Computed values

Task: estimate the ωB97M-V//r2SCAN+rVV10 with a CCSD(T) cluster correction result for the ligand transfer O* + SiF4 → O-SiF3* + F*, which hands F to a top Si atom (originally bonded to 4 O) on amorphous SiO2 containing 1.4 free OH per nm² (1.45 nm² cell) (remark: not checked against measurements; one patch of a glass that a learned potential made; the site is in a strained three-membered ring; the surface is metastable, as it has a lower form).
Answer: initial-state adsorption energy E_ads (negative values indicate binding) -0.48 eV and reaction energy referenced to the separated reactants -1.84 eV

Task: estimate the optB88-vdW//rev-vdW-DF2 result for the Co(CO)3(NO) adsorbate on the CoSi(100) slab with mixed Co–Si termination and a pre-existing adlayer of 5.1 CH3 units per nm² (1.17 nm² cell) (remark: the same calculation in rev-vdW-DF2 missed its lab check on clean surfaces; the surface itself rearranges; the layer rearranges into a higher form than its reference, and a lower one may exist; an adsorbed state may be short-lived).
Answer: chemisorption or physisorption energy (negative if bound) -2.29 eV

Q: What does LC-ωPBE-D3(BJ)/SMD//B3LYP-D4 give for F⁻-mediated splitting of Si(OSiH3)(OH)2-OSiH3 (SiO2 model cluster) at its Si–O bond under aqueous conditions (6 further explicit waters, etchant at 1 mol/L, associative path) (remark: this method missed its lab check; the change with temperature is unreliable)?
A: The decadic logarithm of the Eyring–Polanyi rate per bond in s⁻¹ at 80 °C with etchant at 1 mol dm⁻³ is 1.0.

Q: What does r²SCAN give for Se on O's site in bixbyite In2O3 (Ia-3) (net spin 1 μB at charge +3 and 0 μB at charge +2, in a metastable form at charge +2) (remark: it has rearranged away from the named sites; one charge is never the lowest (negative U); such values missed their lab check)?
A: The relaxation energy in charge state +3, from the equilibrium geometry of charge state +2 is 0.91 eV, the S (q = +3, from the q = +2 geometry) is 51, the 1D effective phonon energy ħΩ, charge +3, +3/+2 CCD is 14 meV, the relaxation energy in charge state +2, from the equilibrium geometry of charge state +3 is 1.14 eV, the S (q = +2, from the q = +3 geometry) is 61 and the 1D effective phonon energy ħΩ, charge +2, +3/+2 CCD is 16 meV.

Task: estimate the r²SCAN result for a free-standing 0.59 nm diameter [100] nanowire of Nb3Al (Pm-3n) (8 atoms per repeat, as Al2Nb6).
Answer: N_broken/N_bulk for bonds no longer than 3.49 Å in the ideal cut 48 % and fraction of undercoordinated atoms in the ideal bulk-cut structure 100 %

Q: What does r2SCAN+rVV10 give for layered hexagonal (held flat) AlN with Ti on 2.08% of the cation sites and C on 2.08% of the anion sites (stress-free, one quasi-random Al47TiCN47 cell)?
A: The volume/cation is 19.50 Å^3 and the c/a axial ratio is 1.258.

Q: What does harmonic transition-state theory on RPBE//rev-vdW-DF2 give for the reaction MoCp2Cl2* → Mo(cyclo[CCHCHCHCH])CpCl2* + H* on Mo(110) precovered with 11.4 Si per nm² (1.75 nm² cell) (remark: the surface itself rearranges; may be too fast, as any rise to the separated fragments isn't counted; the reactant is unbound in this method, so this means little)?
A: The log10 k_fwd (s⁻¹) at 200 °C is 2.4, the log10 k_fwd (s⁻¹) at 300 °C is 4.2 and the log10 k_fwd (s⁻¹) at 400 °C is 5.5.

Task: estimate the r²SCAN result for hafnium-site tungsten (W_Hf) in HfZrO4 (HZO) (P-1) (an ordered alloy).
Answer: net atomic charge of W from Bader analysis, defect charge state -4 1.10 e

Q: What does LAK on r2SCAN geometries give for a Zn atom (bonded to 4 O; 3.12 Å from the defect) at an O vacancy (charge +2; the missing O was bonded to 1 In and 2 Zn; nearest metals In at 2.1 Å, Zn at 2.3 Å, Zn at 2.4 Å, Zn at 3.1 Å and Zn at 3.1 Å) in a-InZnO (In:Zn = 1:5) (remark: such values missed their lab check; a learned potential made the glass)?
A: The QCC C_Q for Zn-67 is -10.1 MHz.

Task: estimate the B2GP-PLYP-D3(BJ)//ωB97X-D3(BJ) result for the dissociative attachment process e + WCl5(NiPr2) → Cl + WCl4(NiPr2)⁻ in the gas phase (remark: not checked against measurements).
Answer: Eth (thermochemical, 0 K) -0.41 eV

Task: estimate the optB88-vdW//rev-vdW-DF2 result for the reaction AlH2(Cp)* → AlH2* + (Cp)* on Al/Cu-terminated θ-CuAl2(101) (remark: this method puts whole depositions too far uphill).
Answer: ΔE_rxn (species adsorbed separately) 0.13 eV

Q: What does HSE06 on r2SCAN geometries give for an O atom (bonded to 1 In and 2 Ga; 2.66 Å from the defect) at two interstitial H from a split H2 (charge 0; as one H on metal and a hydroxyl; the metals nearest to either H are In at 1.8 Å, Ga at 2.3 Å, In at 2.7 Å, In at 2.7 Å and In at 2.8 Å) in a-InGaO (In:Ga = 1:1) (remark: such values missed their lab check; a learned potential made the glass)?
A: The C_Q(¹⁷O) is 6.15 MHz.

Task: estimate the r2SCAN on HSE06 geometries result for tin-site chromium (Cr_Sn) in tetragonal rutile tin dioxide (charge +1, spin 1/2, about D2h symmetry, nucleus: Sn with 6 O at 2.06 to 2.09 Å, 5.87 Å from the atom with the most spin, mean of 4 alike) (remark: the ground state is unsure; the isotropic part lacks core polarization).
Answer: isotropic ¹¹⁹Sn hyperfine coupling constant A_iso -20.8 MHz and axial component b of the tin-119 hyperfine tensor (A∥ = A_iso + 2b) -0.35 MHz

Task: estimate the LAK on r2SCAN geometries result for an O atom (neighbours Ga at 1.82 Å (which has 4 O), Zn at 2.02 Å (3 O), In at 2.31 Å (6 O), In at 2.42 Å (6 O); 3.15 Å from the defect) at an O vacancy holding one H (charge +1; as H on metal; the missing O was bonded to 3 In and 1 Zn; nearest metals In at 1.8 Å, Zn at 2.0 Å, In at 2.2 Å, Ga at 3.5 Å and Zn at 3.7 Å) in In-Ga-Zn oxide (amorphous, 2:1:2 metal atomic ratio) (remark: such values missed their lab check; a learned potential made the glass; includes a lasting rearrangement of the glass).
Answer: C_Q(¹⁷O) -2.54 MHz and EFG asymmetry parameter η 0.79

Task: estimate the r2SCAN ΔSCF on HSE06 geometries result for a Si atom (bonded to 1 F at 1.58 Å, 2 O at 1.64 to 1.65 Å and 1 N at 1.75 Å; bonded to the added F; 2.4 Å into the amorphous Si4O5N2 from the interface) at an O vacancy with added F (charge 0; spin moment 1 μB; 2.1 Å into the amorphous Si4O5N2 from the interface) in a stack of Si4O5N2/Si(001) stack (remark: atoms' shifts narrowly missed their lab check; one small model of the interface; the mean of any spin-split line; the frozen core made Si's shifts 12% too large in test molecules).
Answer: Si 2p CLS vs. the same atom with the defect absent 0.40 eV

Task: estimate the r2SCAN on r2SCAN+rVV10 geometries result for an N atom (in C12H29N3Ta; bonded to 2 C and Ta, and to Ti of the surface) of the adsorbed product of the step Ta(NtBu)(NEt2)3 → Ta(NtBu)(NEt2)2* + NEt2* on clean (100)-oriented TiN surface (coverage 0.86 per nm²) (remark: the product may have lower forms; the hole is probably overscreened in this small cell).
Answer: Bader charge of N with the core hole (hole charge included) -1.20 e and adsorbate's uptake of Bader electrons in response to core ionisation (overstates the charge transfer) 0.71

Task: estimate the RPBE on r2SCAN geometries result for cobalt diffusion by exchange with a vacancy in RhAl (rhodium aluminide) (Pm-3m) (on Al's site, paired with a vacancy of Al) (remark: not checked against measurements).
Answer: solute–vacancy binding enthalpy at 0 K (positive when the pair is bound) -0.15 eV

Q: What does HSE06 on r2SCAN+rVV10 geometries give for wurtzite-structure GaN with 8.33% of its cation sites occupied by In ((0001) film at +3% biaxial strain, one quasi-random Ga44In4N48 cell, lowest unconstrained path found for polarization reversal in 48 formula units) (remark: not checked against measurements)?
A: The energy barrier for polarization reversal is 97.1 meV per formula unit.

Q: What does rev-vdW-DF2 on r2SCAN+rVV10 geometries give for one triplet O2 molecule in Si30B8O72 model of borosilicate glass with four B for every 15 Si (at one cell's bottleneck, in a ring of 8 Si and 8 O atoms, centred 1.98 Å from the nearest atom of the undisturbed glass, closest contact O to B 2.60 Å) (remark: not checked against measurements; the glass is a bond-switching model; the search can miss sites where the gas takes an electron or reacts)?
A: The permeation activation energy EP (maximum along the most favorable pathway through the glass, measured from the free gas) is 0.65 eV and the bottleneck energy of the easiest diffusion path through the glass, relative to the most stable site is 0.93 eV.

Q: What does r2SCAN molecular dynamics give for the recoil ejection of H from the surface of HF-modified H-Si(110) (originally one H on each top Si, 3.2 HF/nm² added) (kick along the outward normal to the H atom, which has 1 H-Si bond to the surface and lies 0.03 Å below the highest atom, 1.25 nm² cell at 0 K, one trajectory after a recoil of 4.369 eV)?
A: The H restoring force (t = 1.92 fs) is 2.61 eV/Å, the H restoring force (t = 4.2 fs) is 2.76 eV/Å, the H restoring force (t = 7.23 fs) is 1.43 eV/Å, the H restoring force (t = 11.25 fs) is 0.70 eV/Å and the H restoring force (t = 18.03 fs) is 0.25 eV/Å.

Q: What does r2SCAN+rVV10 give for a single Co adatom on the Ta(110) surface alloy with 25 at.% Ir in the outermost layer (remark: this method missed its lab check on metal adatoms; the added element's arrangement is assumed)?
A: The adsorption energy relative to the free atom (negative = bound) is -4.476 eV.

Q: What does optB86b-vdW on r2SCAN geometries give for hafnium-site beryllium (Be_Hf) in HfN (hafnium nitride) (Fm-3m) (remark: not checked against measurements)?
A: The dissolution energy of Be with elemental bulk Be and Hf as reference states is 2.51 eV.

Q: What does PBE0-D3(BJ)//ωB97X-D3(BJ) give for the product-side complex on the gas-phase ligand-exchange pathway from W(CH3)3F3 + Al(CH3)3 to W(CH3)4F2 + Al(CH3)2F (singlet) (remark: not checked against measurements)?
A: The enthalpy at 298 K with respect to the infinitely separated reactants is -147.3 kJ mol⁻¹.

Q: What does r²SCAN give for the fluorine-hafnium pair (F_O–Hf_Al) in α-aluminum oxide (R-3c) (in its lowest form at each charge) (remark: its two charges lie on unlike sites or axes; not checked against measurements)?
A: The acceptor level (-/0) above Ev is 5.80 eV, the pressure coefficient of the (0/-1) transition level relative to the valence band maximum is -18 meV/GPa and the linear pressure coefficient of E_CBM − ε(0/-1) is 68 meV/GPa.